Sn2PtS4Se2, neutral vacancy on the Se sublattice (next to 1 Pt and 2 Sn) in a sheet, supercell of 27 atoms by r2SCAN meta-GGA (remark: doubtful) => electron affinity 4.97 eV
CdCl2 (space group No. 166), 2D form, 5-layer stack by vdW-DF-cx => electron affinity 4.42 eV